Simulation summary

Within r2SCAN+rVV10, D0a Cu3Al(001) with a bcc Cr(100) overlayer is found to have an interface separation energy of 2.81 J/m^2, a shortest interfacial contact distance of 2.37 Å and a work function difference (Cr minus Cu3Al) of -1.01 eV. B2 YbIn(100) with a bct In(110) overlayer was studied in r2SCAN+rVV10, where its interface separation energy equals 1.81 J/m^2, its shortest interfacial contact distance equals 3.13 Å and its work function difference (In minus YbIn) equals 1.11 eV. Within r2SCAN+rVV10 with HSE06 band edges, the tetragonal Cu2CdGeSe4(001)/cubic CdS(100) heterojunction is found to have a valence-band edge of Cu2CdGeSe4 above that of CdS of 0.59 eV and a conduction-band edge of Cu2CdGeSe4 above that of CdS of -0.69 eV. Mo on CdSe(0001) was studied in r2SCAN with HSE06 band edges (remark: this method failed a lab check: a barrier's change between two contacts on one III–V crystal; this method failed a lab check: a barrier's change between two nitrides or other such compounds on Si or Ge), where its n-SBH equals -0.56 eV and its p-SBH equals 1.97 eV. a tetragonal Co2B(110) contact on B1 LuN(100) was studied in r2SCAN+rVV10 with HSE06 band edges (remark: this method failed a lab check: a barrier's change between two metals on one substrate), where its n-SBH equals 0.05 eV and its p-SBH equals 1.02 eV. face-centered cubic Pt(111) with a monoclinic Cu6Sn5(100) overlayer was studied in r2SCAN+rVV10, where its interface separation energy equals 3.24 J/m^2, its shortest interfacial contact distance equals 2.50 Å and its work function difference (Cu6Sn5 minus Pt) equals -1.22 eV. cubic TmAu(111) with a trigonal PtSe2(0001) overlayer was studied in r2SCAN+rVV10, where its interface separation energy equals 2.74 J/m^2, its shortest interfacial contact distance equals 2.68 Å and its work function difference (PtSe2 minus TmAu) equals 2.26 eV. cubic Fe(110) with a zinc-blende BN(110) overlayer was studied in r2SCAN+rVV10 (remark: an idealized interface; this method failed its lab check), where its frozen-ion A/C of the interface equals -1.5 m²/F and its EOT adder in the frozen-ion approximation equals -0.5 Å.